Calculated properties

Q: What does GGA-PBEsol give for AgSrBa$_{2}$ [P4mm] (cell parameters taken from Ba$_{2}$SrZn)?
A: The density of states within about 0.2 eV of the Fermi energy is 1.004 states/eV per atom, the mean Fermi velocity ⟨v$_{F}$⟩ is 3.044 10⁵ m/s, the ħω_p (directional average) is 2.578 eV, the Drude ħω_p (ab-plane component) is 2.577 eV, the Drude plasma frequency for light polarized along c is 2.579 eV and the (ρλ)_avg over directions is 27.17 10⁻¹⁶ Ω m².

Task: estimate the GGA-PBEsol result for Cu2SnS3 [Imm2] (+2% biaxial strain in the (001) plane).
Answer: density of states within about 0.2 eV of the Fermi energy 0.079 states/eV per atom, energy relative to the unstrained structure 3.902 meV per atom and mean in-plane stress σ$_{∥}$ (positive = tensile) 1.577 GPa

Q: What does AM05 give for ordered Ta$_{2}$W$_{0.5}$Mo$_{0.5}$Pt [Amm2]?
A: The density of states within about 0.2 eV of the Fermi energy is 0.749 states/eV per atom.

Task: estimate the r2SCAN+SOC result for AuPt [Pm$\bar{3}$m].
Answer: density of states within about 0.2 eV of the Fermi energy 0.685 states/eV per atom

Task: estimate the r2SCAN+SOC result for ordered HgS$_{0.75}$Se$_{0.25}$ [I4/mmm] (cell parameters taken from Cd$_{4}$S$_{3}$Se).
Answer: density of states within about 0.2 eV of the Fermi energy 0.423 states/eV per atom

Q: What does r²SCAN give for Al$_{2}$AuNb [P4/mmm] (biaxially strained by +1% in the (100) plane)?
A: The density of states within about 0.2 eV of the Fermi energy is 0.309 states/eV per atom, the mean Fermi velocity ⟨v$_{F}$⟩ is 5.132 10⁵ m/s, the energy relative to the unstrained structure is 2.307 meV per atom and the mean in-plane stress σ$_{∥}$ (positive = tensile) is 2.249 GPa.

Q: What does HSEsol+SOC give for Ta2Pd [P4/nmm] (+0.75% shear strain between [001] and [100])?
A: The density of states within about 0.2 eV of the Fermi energy is 0.644 states/eV per atom, the energy relative to the unstrained structure is 0.303 meV per atom and the τ is 0.776 GPa.

Task: estimate the HSEsol result for Rh$_{5}$Mg [P$\bar{6}$2m] (cell parameters taken from MgCu$_{5}$).
Answer: density of states within about 0.2 eV of the Fermi energy 0.453 states/eV per atom

Q: What does BEEF-vdW give for SrHgSn [P63mc] (+2% uniaxial strain along [0001], other dimensions held)?
A: The density of states within about 0.2 eV of the Fermi energy is 0.217 states/eV per atom, the energy relative to the unstrained structure is 1.090 meV per atom and the uniaxial stress (tension positive) is 0.580 GPa.

Q: What does LDA give for ordered Si$_{2.5}$Ge$_{1.5}$C [R3m] (P = 8 GPa)?
A: The density of states within about 0.2 eV of the Fermi energy is 0.207 states/eV per atom.

Task: estimate the GGA-PBEsol result for TlNi$_{2}$Pd [P4/mmm].
Answer: density of states within about 0.2 eV of the Fermi energy 1.101 states/eV per atom, mean Fermi velocity ⟨v$_{F}$⟩ 2.307 10⁵ m/s, spin polarization near the Fermi level -44.52 %, Voigt–Reuss–Hill shear modulus 52.39 GPa, Hill Young's modulus E$_{H}$ 142.1 GPa and stiffness matrix element C11 219.3 GPa

Q: What does LDA give for stannite-type copper manganese tin selenide?
A: The density of states within about 0.2 eV of the Fermi energy is 0.123 states/eV per atom, the spin polarization near the Fermi level is 19.24 % and the largest local magnetic moment (spin contribution) is 4.566 μB.